ZrWN2 (P-6m2) by r2SCAN meta-GGA -> DOS within ~0.2 eV of E_F 0.108 states/eV per atom
InSc3N4 (P-6m2), +2.25% shear strain between [11-20] and [0001] by PBE+D3(BJ)-ATM -> conduction-band effective mass 0.26 mₑ
Ge3Br2I4 (P-3m1), +2% biaxial strain in the (0001) plane by HSE06@PBE -> calculated direct band gap 1.999 eV
Zr2HfTaGe4 (Pmmm, orthorhombic) by optB88-vdW -> calculated band gap 0.0 eV
ZrNbP (Pnma, orthorhombic) by GGA-PBE -> DOS within ~0.4 eV of E_F 0.428 states/eV per atom
cubic HfO2, under 12 GPa by GGA-PBE -> calculated band gap 3.9 eV; vs measured: HfO2 (phase not stated) at ambient pressure: band gap 5.5 eV (bulk)
SbBN2 (P-6m2, hexagonal) by rev-vdW-DF2 -> cell volume per atom 14 Å³/atom
Cd3ZnSe2Te2 (Cm, monoclinic), [001] axis strained uniaxially by -3% by HSE06@PBE -> calculated direct band gap 1.291 eV
RbCuO (I4/mmm, tetragonal) by r2SCAN meta-GGA (remark: doubtful) -> hole effective mass (harmonic mean over directions) 5.724 mₑ
ordered Sc0.5In0.5N (R-3m, rhombohedral) by optB88-vdW -> frequency of the lowest Γ-point optical mode (negative values denote imaginary frequencies) 129.0 cm^-1
GeScGa3Te7 (P3m1) by DFT-LDA -> DOS within ~0.4 eV of E_F 0.374 states/eV per atom
Mn2SbCl (P-6m2) by DFT-LDA -> total magnetic moment per atom 0.0 μB per atom